Calculated properties

Al4B2As3Sb3 in P3m1; optB88-vdW (remark: doubtful: it includes the strain energy of another functional's geometry); formation enthalpy: 0.10 eV per atom
CdHgTe4Zn2 in P-42m, No. 111; PET-OMAD-S (machine-learned potential); formation enthalpy: -0.32 eV per atom
CdK2O4Zr in I-4, No. 82; DFT (PBEsol); formation enthalpy: -2.09 eV per atom
AlAs5Ga2In2 in R3m, No. 160; DFT (LDA); formation enthalpy: -0.29 eV per atom
CdF6LiRb in P312, No. 149; DFT (r2SCAN); formation enthalpy: -2.07 eV per atom
Ge2Ni in Pnnm, No. 58; hybrid DFT (HSE06); formation enthalpy: -0.13 eV per atom
Al3In2Sb5 in R-3m, No. 166; DFT (LDA) (remark: doubtful: it includes the strain energy of another functional's geometry); formation enthalpy: 0.01 eV per atom
AlGaN4Sc2 in Pmmm, No. 47; hybrid DFT (HSE06); formation enthalpy: -1.26 eV per atom